First-principles data

WSeTe, neutral vacant tellurium site in a sheet, 36-atom cell
functional: r2SCAN
geometric thickness (center to center of the outermost atoms): 3.723 Å
average outward displacement of the defect's nearest neighbors: -0.105 Å
displacement d_max of the most displaced host atom: 0.232 Å

Cs3CdPb2F9 in P-3m1
functional: PBE+D3(BJ)
calculated band gap: 3.72 eV

Co5Fe in P-6m2, (11-20) face, 6.1 Å film
functional: PBEsol
γ_surf: 2.84 J m⁻²

ordered Hf0.5Zr0.5Si in P2_1/m, (100) face, 15.9 Å film
functional: MACE-MPA-0 (machine-learned potential)
γ_surf: 1.90 J m⁻²

AlGa2P3 in P3m1, neutral fluorine interstitial defect, 24-atom cell, from the pure elements
functional: SevenNet-l3i5 (machine-learned potential)
ΔEf: -2.27 eV

Al6As4PSb in Cm, tin on the aluminum site (site 5 of 6), 1 in 12
functional: r²SCAN+D3(BJ)
remark: doubtful: it includes the strain energy of another functional's geometry
ΔE_sub: 1.80 eV

AlGa2In3As6 in P3m1
functional: r2SCAN
remark: doubtful: it includes the strain energy of another functional's geometry
formation energy: -0.42 eV atom⁻¹

Al4PAs2Sb in P3m1
functional: PET-MAD-S 1.6 (machine-learned potential)
C44: 31.09 GPa
Poisson's ratio (Hill): 0.266
Vickers hardness HV from an empirical formula: 5.528 GPa
isotropic aggregate VP: 5.668 km/s
S-wave velocity of the polycrystalline material: 3.202 km/s
Debye temperature ΘD from the average sound velocity: 368.3 K

Pb2SbAs3O12 in P312
functional: HSE06
calculated band gap: 3.26 eV

magnesium germanium nitride in P3m1, (11-20) face, 9.7 Å film
functional: PBE+D3(BJ)
CBM depth below vacuum: 3.99 eV

ZrCo2Si2 in Fmmm
functional: PBEsol
electronic density of states near the Fermi level (within about 0.4 eV): 0.566 states/eV per atom
highest Gamma-point phonon wavenumber of the calculated cell: 514.4 cm-1

MoW2TaN4 in P3m1, neutral vacant molybdenum site, 32-atom cell, from the pure elements
functional: PBEsol
ΔEf: 1.36 eV